DFT results

Calculations on chromium at the aluminum position (Cr$_\text{Al}$) in B2 RuAl (1 in every 16 substituted) with MS0 yield a N(E) within ~0.4 eV of E$_{F}$ of 0.689 states/eV per atom.
Calculations on Ga substituting for Ti in 1T-TiTe2 [P-3m1] (1 in 9) with vdW-DF3-opt1 yield a N(E) within ~0.4 eV of E$_{F}$ of 0.538 states/eV per atom.